First-principles data

trimethylsilylated α-cristobalite SiO2(101) (2.4 OSiMe3/nm², 2.4 OH/nm²), reacted EtCOOH (turned into C4H9O2 (with CH3 from the slab, on Si)), coverage 0.61 per nm²
functional: r2SCAN on r2SCAN+rVV10 geometries
remark: one of several forms of this termination; other products may be lower
change in vacuum level on adsorption (after minus before): 0.18 eV